DFT results

At the r2SCAN level, tetragonal Ba2SrPt4Sn3 in P-4m2 shows an absorptive part of the interband relative permittivity at 3 eV of 9.4 and an absorptive part of the interband relative permittivity at 5 eV of 6.1.

At the r2SCAN level, monoclinic CsScV2O7 in C2 shows an electron effective mass of 5.00 m_e.

At the r2SCAN level, Sm2Co3Ge5 in Ibam shows a volume of 16.5 Å3/atom.

At the r2SCAN+rVV10 level, cubic Po in Pm-3m shows an ω_p of 11.02 eV, a v_F,rms of 17.4 ×10⁵ m/s and a ρ_0 × λ of 7.08 ×10⁻¹⁶ Ω m².

At the HSE06 level, Mg2PtO4 in Imma shows a theoretical band gap of 2.90 eV.

At the r2SCAN level, Ba3Si6O12N2 in P-3 shows a bulk modulus B_0 of 78 GPa.

At the r2SCAN level, tetragonal Zr2AuAl in P4/mmm shows a Zr 4d PDOS per atom integrated over occupied states of 3.2, a Zr 4d-band center vs. E_F (occupied states) of -1.92 eV, an Au 5d PDOS per atom integrated over occupied states of 9.5, an Au 5d-band center vs. E_F (occupied states) of -5.13 eV, an Al 3p PDOS per atom integrated over occupied states of 2.3 and an Al 3p-band center vs. E_F (occupied states) of -2.66 eV.

According to r2SCAN, monoclinic La3Ga2Si4 in C2/m has a bulk modulus B_0 of 77 GPa.